| Crystal | Case | Functional | Remark | Result | measured |
|---|---|---|---|---|---|
| WO$_3$(−101)–Pt(111) interface | - | r2SCAN+rVV10 | - | equilibrium interfacial distance d$_0$ 2.01 angstrom | - |
| Sc$_3$In/Si(111) contact | - | r²SCAN | - | interfacial energy -0.59 J m-2 | - |
| Sc$_2$O$_3$(110)–Co(0001) interface | - | r2SCAN+rVV10 | this method failed a lab check: a work of adhesion's change between two substrates | reversible work per unit area to separate the interface into two free surfaces 1.30 J m-2; adhesion energy W$_{ad}$ (capped at twice the metal's surface energy) 1.30 J m-2; contact angle 119 degrees | - |
| InGaP$_2$(112) [zincblende (110)]/BiFeO$_3$(11-20) interface | - | r2SCAN+rVV10 | - | work per unit area to separate the interface into two free surfaces 1.42 J m-2; shortest distance across the interface 1.87 angstrom; interface dipole -0.23 eV | - |
| crystalline AuW on a-Al$_2$O$_3$, interfacial oxygen 4.5 nm⁻² | - | r²SCAN | a learned potential made the glass | vacuum work function of the separated metal slab 5.627 eV; unrelaxed work of separation 2.008 J m-2 | - |
| SiO$_2$(101) [P4$_1$2$_1$2]/WS$_2$ monolayer interface | - | r2SCAN+rVV10 | this method missed its lab check | out-of-plane static ε$_r$ of the film 4.14 | - |
| tetragonal YSi$_2$(001)/YB$_6$(110) interface | - | r2SCAN+rVV10 | - | work per unit area to separate the interface into two free surfaces 2.37 J m-2; shortest distance across the interface 2.00 angstrom; interfacial contact potential -1.03 eV | - |
| a-Al$_{0.9}$Si$_{0.1}$O$_{1.33}$N$_{0.15}$ deposited on GaN | - | r2SCAN with hybrid band edges | a learned potential made the glass | valence-edge offset (hole barrier) 0.878 eV | - |
| ZnSe(110)/OsAl$_2$(001) interface | - | r2SCAN+rVV10 | - | work per unit area to separate the interface into two free surfaces 1.21 J m-2; shortest distance across the interface 2.44 angstrom; interface dipole 1.55 eV | - |
| ZrRu2 on GaN(0001) | - | r²SCAN | - | interfacial energy 0.72 J m-2 | - |
| ZnO(11−20)–Ni(001) interface | - | r2SCAN+rVV10 with HSE06 band edges | - | electron Schottky barrier 0.17 eV | Ni on ZnO: Schottky barrier for electrons 0.613 eV (film, I-V characteristics) |
| Fe(110) on an InGaAs$_2$(100) [zincblende (110)] substrate | - | r2SCAN+rVV10 with HSE06 band edges | this method failed a lab check: a barrier's change between two metals on one substrate | electron Schottky barrier -0.13 eV; hole Schottky barrier 0.69 eV | - |
| PaAs$_2$(001)/Ba$_2$PbO$_4$(001) interface | - | r2SCAN+rVV10 | - | shortest distance across the interface 1.90 angstrom; interface dipole 1.89 eV | - |
| PtSi/Si(111) contact, with Y segregation | - | r2SCAN with HSE06 band edges | this method failed its lab check | electron Schottky barrier 0.51 eV; hole Schottky barrier 0.61 eV | - |
| O interstitial at the Sc$_3$Si$_5$/Si interface with Sc$_3$Si$_5$(11-20) ∥ Si(001) | 1.12×10¹⁴ cm⁻² | r²SCAN | another sort of site lies lower; an idealized interface; this method failed its lab check | electron Schottky barrier height 0.05 eV; p-type Schottky barrier height 0.72 eV | - |
| ZrAl$_3$(001)/LaAsTe(001) interface | - | r2SCAN+rVV10 | this method failed a lab check: work of separation | work per unit area to separate the interface into two free surfaces 1.36 J m-2 | - |
| crystalline NbYN$_2$ on a-Al$_2$O$_3$, interfacial oxygen 2 nm⁻² | - | r²SCAN | a learned potential made the glass; this method failed its lab check | metal gate effective work function 3.705 eV | - |
| I4/mmm Ca4As2O(001) on P63mc MgTe(10-10) | - | r2SCAN+rVV10 with HSE06 band edges | - | valence band step from the substrate to the film 1.03 eV; conduction band step from the substrate to the film -0.22 eV | - |
| P-3m1 Co2AlSi2(11-20) on Pbam PbZrO3(100) | - | r2SCAN+rVV10 | this method failed a lab check: work of separation | work per unit area to separate the interface into two free surfaces 0.95 J m-2 | - |
| crystalline NiRh on a-HfO$_2$, interfacial oxygen 2 nm⁻² | - | r²SCAN | a learned potential made the glass | vacuum work function of the separated metal slab 5.548 eV; unrelaxed work of separation 1.709 J m-2 | - |
| Hg$_{0.0625}$Zn$_{0.9375}$S$_{0.3125}$Se$_{0.6875}$/Hg$_{0.125}$Zn$_{0.875}$Se heterostructure grown on GaAs(001) | - | HSE06 + spin-orbit coupling | - | conduction band step from the first layer to the second layer -0.171 eV; valence band step from the second layer to the first layer -0.208 eV; computed band gap of the first layer 2.227 eV; computed band gap of the second layer 1.847 eV | - |
| Rh$_2$Sn/N-terminated diamond(001) contact | - | r²SCAN | - | interfacial energy 4.12 J m-2 | - |
| PtSn(10-11) on a SrS$_2$(001) substrate | - | r2SCAN+rVV10 with HSE06 band edges | this method failed a lab check: a barrier's change between two metals on one substrate | electron Schottky barrier 1.96 eV; hole Schottky barrier 0.42 eV | - |
| P63/mmc V2GaC(0001) on F-43m SiC(110) | - | r2SCAN+rVV10 | this method failed a lab check: work of separation | work per unit area to separate the interface into two free surfaces 4.67 J m-2 | - |